Computed values

When Li5Pd4Pt [P4/m] is calculated with Ziman's formula (on r²SCAN's electron-phonon coupling, with PBEsol's spin-orbit correction), the rise of the phonon-limited resistivity with temperature at 300 K in r2SCAN, with any correction for spin-orbit coupling is 0.365 % per K.

When HfTiCuGa2Al3 [Pmm2] (spin-orbit: if heavy) is calculated with Ziman's formula (on r²SCAN's electron-phonon coupling, with PBEsol's spin-orbit correction), the rise of the phonon-limited resistivity with temperature at 300 K in r2SCAN, with any correction for spin-orbit coupling is 0.385 % per K.

When WMo [Cmmm, orthorhombic] is calculated with Ziman's formula (on r²SCAN's electron-phonon coupling, with PBEsol's spin-orbit correction), the rise of the phonon-limited resistivity with temperature at 300 K in r2SCAN, with any correction for spin-orbit coupling is 0.378 % per K.

We ran Ziman's formula (on r²SCAN's electron-phonon coupling, with PBEsol's spin-orbit correction) on La5AuTe4 [I4/mmm, tetragonal] (spin-orbit: if heavy) and found that its rise of the phonon-limited resistivity with temperature at 300 K in r2SCAN, with any correction for spin-orbit coupling is 0.340 % per K.

When ScHfAu4 [C2/m, monoclinic] (spin-orbit: if heavy) is calculated with Ziman's formula (on r²SCAN's electron-phonon coupling, with PBEsol's spin-orbit correction), the rise of the phonon-limited resistivity with temperature at 300 K in r2SCAN, with any correction for spin-orbit coupling is 0.346 % per K.

When La4Ir2Sn3Ge2 [C2/m, monoclinic] is calculated with Ziman's formula (on r²SCAN's electron-phonon coupling, with PBEsol's spin-orbit correction), the rise of the phonon-limited resistivity with temperature at 300 K in r2SCAN, with any correction for spin-orbit coupling is 0.339 % per K.

We ran Ziman's formula (on r²SCAN's electron-phonon coupling, with PBEsol's spin-orbit correction) on HfTiC2 [R-3m, rhombohedral] and found that its rise of the phonon-limited resistivity with temperature at 300 K in r2SCAN, with any correction for spin-orbit coupling is 0.518 % per K.

When PtBi2 [P31m] is calculated with Ziman's formula (on r²SCAN's electron-phonon coupling, with PBEsol's spin-orbit correction), the rise of the phonon-limited resistivity with temperature at 300 K in r2SCAN, with any correction for spin-orbit coupling is 0.340 % per K.